First-principles data

formula  space group  system  functional  remark  result  measured
Nb2Pd  Fmmm  -1% (100) biaxial strain  PBEsol  -  mean atomic volume 16.3 Å3/atom  -
NbAgCo3Ni  R3m  (0001) plane strained biaxially by +1.5%, remaining dimensions unchanged  CHGNet 0.3.0 (machine-learned potential)  -  E_strain 7.783 meV atom⁻¹; avg. in-plane stress (+ = tension) 6.119 GPa  -
Zr5Hg  P4/mmm  -  rev-vdW-DF2  -  DOS within ~0.2 eV of EF 1.096 states/eV per atom  -
KSe  P63/mmc  -  r²SCAN+D3(BJ)  doubtful  average high-frequency dielectric constant 3.791; directionally averaged long-wavelength refractive index 1.947  -
Ba2BN2I  R-3m  -  LAK  -  calculated direct gap Eg,dir 3.243 eV  -
TiRhGe  P63/mmc  -  r²SCAN  -  phonon-limited basal-plane resistivity at 300 K 39.07 uOhm cm; phonon-induced electrical resistivity in the c direction at 300 K 11.50 uOhm cm; electron-phonon coupling constant λ 0.576; electron mean free path at 300 K 4.387 nm  -
Cs2LuAgBr6  Fm-3m  -  PBEsol  -  hole eff. mass (directional harmonic avg.) 0.609 m0; Hill-averaged shear modulus GH 9.75 GPa; Young's modulus E in the Hill approximation 26.10 GPa; c11 42.63 GPa; c12 19.15 GPa  -
PtSb2  Fm-3m  -  HSE12s+SOC  -  calculated VBM–CBM gap 0.00 eV  PtSb2 (Pa-3): band gap 0.11 eV (single crystal, thermal gap, resistivity)
InGaNSb  Pmn21  -  PBEsol+D3(BJ)  doubtful: it includes the strain energy of another functional's geometry  ΔHf 0.06 eV/atom  -
Ti2V3Mn  R-3m  -  HSE06  -  ΔHf 0.15 eV/atom  -
Hf3VC4  I4/mmm  -  BEEF-vdW  -  ΔHf -0.76 eV/atom  -
CaHfIr2Al  I-4m2  -  HSE12s  -  calculated VBM–CBM gap 0.00 eV  -